Computed values

crystal, space group, system, functional, ΔEf [eV/atom], experiment
monoclinic GaO3C3N3, Cm, -, r2SCAN+rVV10, -0.6, -
rhombohedral NiPbSr3O6, R-3c, -, r2SCAN+U, -2.3, -
AgMgO2, P42/mmc, -, r²SCAN, -1.5, -
Co21Ir2B6, Fm-3m, -, r²SCAN, -0.1, -
monoclinic calcium pyrovanadate, C2/m, -, r²SCAN, -3.0, Ca2V2O7 (P-1): formation enthalpy -3088.6 kJ/mol (298 K)
hexagonal ZrOCl2, P63/mmc, -, r2SCAN+rVV10, -2.7, ZrOCl2 (phase not stated): formation enthalpy -1083 kJ/mol
tetragonal HgMgSiS4, I-4, -, r2SCAN+rVV10, -0.8, -
Li3TaTe4, P-43m, -, r²SCAN, -0.8, -
monoclinic Co3Re3W2B4, Pm, -, r²SCAN, -0.2, -
orthorhombic ZrCu2Tl2Te4, C222, no spin, r²SCAN, -0.5, -
cubic In2BaO4, Fd-3m, -, GGA-PBE, -1.8, -
Re4CoSi, I422, -, r²SCAN, -0.1, -
hexagonal Ti2CBi2, P63/mmc, -, r²SCAN, -0.5, -
half-Heusler PtScSb, -, -, r²SCAN, -1.3, -
HfFe4Sn, F-43m, -, r²SCAN, -0.1, -
orthorhombic FeRe2B2, Immm, no spin, r²SCAN, -0.2, -
hexagonal NbBeKO4, P63, -, r²SCAN, -2.7, -
monoclinic NH2Cl3, P21/m, -, r2SCAN+D4, -0.2, -
trigonal Cd2BaSb2, P-3m1, -, HSEsol, -0.7, -
RbPbCl3, Pnma, -, r2SCAN+rVV10, -1.8, -
RhSbO4, I41md, -, GGA-PBE, -1.1, -
η-Ni3Ti, -, no spin, r²SCAN, -0.5, Ni3Ti (P63/mmc): formation enthalpy -138.8 kJ/mol (298 K)
orthorhombic Pb2SrBa2O7, Cmc21, -, r²SCAN, -2.1, -
trigonal Rh3ScB, P3m1, no spin, r²SCAN, -0.7, -
monoclinic AlLi4SbO6, C2, -, r2SCAN+U, -2.4, -
rhombohedral GaAsO3, R-3, -, r²SCAN, -1.7, -
hexagonal IrV2N, P63/mmc, -, r²SCAN, -0.9, -
tetragonal Mn2CaF6, I4/mmm, -, r2SCAN+U, -3.4, -
orthorhombic ZnMgCa, Pnma, -, GGA-PBE, -0.2, -
rhombohedral Be2Zr3C4, R-3m, -, r²SCAN, -0.7, -
tetragonal PdTeI, P42/mmc, -, r²SCAN, -0.4, -
orthorhombic TiSeI, Pmmn, no spin, r2SCAN+rVV10, -1.1, -